Calculated properties

When perovskite-type BaTiO3 in which lanthanum replaces 2 of the barium atoms and scandium replaces 2 of the titanium atoms in 8 formula units (single quasi-random supercell, zero stress) is calculated with DFT-LDA (remark: not checked against measurements), the energy relative to 0.75 perovskite BaTiO3 + 0.25 perovskite LaScO3 is 21.6 meV per formula unit.